First-principles data

We ran DFT-PBEsol on PtAg3 (space group No. 166) and found that its formation energy is -0.02 eV per atom.

When Ni6In2Sn3Sb (space group No. 25) is calculated with DFT-PBEsol, the formation energy is -0.25 eV per atom.